Ba3Te4O11 (P-1, No. 2), (001)-oriented surface, outermost layer O (out of BaO3), subsurface Te, BaO2 (out of BaO3) and O
functional: r²SCAN
displacement of surface oxygen atoms away from the middle of the slab: -1.41 Å

Rb2TiSi3O9 (P63/m, No. 176), (10-10)-oriented surface, outermost layer a half-occupied layer of O, subsurface O, from the bulk band edges
functional: HSE
electron affinity χ: 2.15 eV

CaO2 (Pna21, No. 33), (210)-oriented surface, outermost layer O, subsurface Ca, from the bulk band edges
functional: r²SCAN
valence band maximum below the vacuum level: 4.75 eV

ordered Ba0.5Sr0.5Cu (P-3m1, No. 164)
functional: r2SCAN+rVV10
nearest-neighbour Cu–Cu distance: 2.50 Å
Sr–Cu nearest-neighbor distance: 3.17 Å
Ba–Cu nearest-neighbor distance: 3.29 Å

ordered ZrTe0.5Se1.5 (C2/m, No. 12)
functional: r2SCAN+rVV10
electron affinity of an isolated layer: 5.06 eV
monolayer thickness t (top to bottom atomic plane): 3.82 Å
lattice strain on going from bulk to free-standing monolayer: 0.0 %
interlayer spacing in the crystal: 6.40 Å
minimum interlayer atom–atom distance: 3.76 Å

Rb3Nb2Br9 (P63/mmc), (0001) surface, ending in Rb over 3 Br, from the bulk band edges
functional: HSE
electron affinity χ: 3.67 eV

CaMg3SiN4 (I41/a), P on Si's site
functional: HSE
(+/0) defect level above the top of the valence band: 3.50 eV
(+/0) defect level below the bottom of the conduction band: 0.20 eV
(0/−) defect level above the top of the valence band: 3.67 eV
(0/−) defect level below the bottom of the conduction band: 0.04 eV

YNiP (P63/mmc, No. 194), (0001)-oriented surface, outermost layer NiP, subsurface Y
functional: r²SCAN
E_vac − EF: 5.11 eV

YCuSe2 (C2/m, No. 12), Cu-site Ni, at the chemical potential limit most favorable to the defect
functional: r2SCAN with HSE06 band edges
formation energy at the VBM for charge state +1: 0.22 eV
formation energy at the VBM for charge state 0: 0.72 eV
formation energy at the VBM for charge state -1: 1.86 eV

GeSiS3 (P21/c), As on Ge's site
functional: r2SCAN+rVV10 with HSE06 band edges
ZPL (h⁺ capture at q = 0): 1.57 eV
lattice relaxation energy for hole capture by the 0 charge state: 1.33 eV
mean phonon energy Eph for capture of a hole by the 0 charge state: 17 meV
Huang–Rhys factor (lower bound) for hole capture in the 0 charge state: 79.4
classical barrier ΔEb for non-radiative hole capture in the 0 charge state: 0.01 eV

AgZnPS4 (Pna21, No. 33), Zn-site Li, at the chemical potential limit most favorable to the defect
functional: r2SCAN with HSE06 band edges
remark: further charges may be stable
formation energy with the Fermi level at midgap: -0.34 eV

beta-GeS2 (P21/c, No. 14), Ge-site Sb, 4e site (0.34, 0.5, 0.7)
functional: r2SCAN+rVV10 with HSE06 band edges
(+/0) defect level above the top of the valence band: 1.59 eV
(+/0) defect level below the bottom of the conduction band: 1.88 eV
(0/−) defect level above the top of the valence band: 2.04 eV
(0/−) defect level below the bottom of the conduction band: 1.43 eV